An O atom (neighbours Ga at 1.82 Å (which has 4 O), Zn at 1.95 Å (4 O), In at 2.02 Å (6 O), In at 2.61 Å (6 O); 3.82 Å from the defect) at an O vacancy (charge +2; the missing O was bonded to 1 In, 1 Ga and 1 Zn; nearest metals Zn at 2.3 Å, In at 3.3 Å, Ga at 3.3 Å and In at 3.6 Å) in amorphous InGaZnO4 of low density (4.75 g/cm³) was studied in LAK on r2SCAN geometries (remark: such values missed their lab check; a learned potential made the glass; the sign means little, as η is near 1), where its quadrupole coupling C_Q of ¹⁷O equals 3.65 MHz and its field-gradient asymmetry η equals 0.88.